CSe2 (R-3c), at 1 GPa / rVV10 / calculated E_gap 1.57 eV
cyclododecasulfur (sulfur), +2.4% biaxial strain parallel to (010) / vdW-DF3-opt2 / calculated E_gap 2.05 eV [expt.: unstrained S (Fddd): band gap 2.6 eV (300 K)]
Cd3STe2 (Imm2) / evGW@r2SCAN / calculated E_gap 1.71 eV
LiPO2 (P2_1/m) / HSE06+D3 / calculated E_gap 4.74 eV
Cd3MnMg4S4Te4 (Cm), +4.5% strain along [010], no Poisson relaxation / TPSSh / calculated E_gap 2.07 eV
Pb3CdBi (P21/m) / HSE06 / calculated E_gap 0.00 eV
NiPt2Hf (I4/mmm) / HISS / calculated E_gap 0.00 eV
Zr5SSe9 (P3m1), -2% biaxial strain parallel to (0001) / rVV10 (remark: doubtful: the gap is so narrow that the bands may be crossed or inverted) / calculated E_gap 0.05 eV